Simulation summary

formula, system, functional, remark, common logarithm of the rate in s⁻¹ per empty site for crossing the barrier from the gas at 1 Torr and 25 °C, common logarithm of the rate in s⁻¹ per empty site for crossing the barrier from the gas at 1 Torr and 250 °C, common logarithm of the rate in s⁻¹ per empty site for crossing the barrier from the gas at 1 Torr and 600 °C, log10(k/s⁻¹) for barrier crossing from the adsorbed state at 25 °C, log10(k/s⁻¹) for barrier crossing from the adsorbed state at 250 °C, log10(k/s⁻¹) for barrier crossing from the adsorbed state at 600 °C
low quartz SiO2(10-10) with 7.6 vicinal silanols per square nanometre, "etch step (*O)SiF3 + H2O(g) → *OH + SiF3(OH)(g) (H2O breaking the last Si-O back bond; once the site has reacted with 2 HF), 1.31 nm² cell", transition-state theory on HSE06-D3(BJ)//r²SCAN+rVV10 with a CCSD(T) cluster correction, r2SCAN+rVV10 missed its lab check on barriers, -12.0, -6.4, -3.3, -11.4, -1.5, 3.8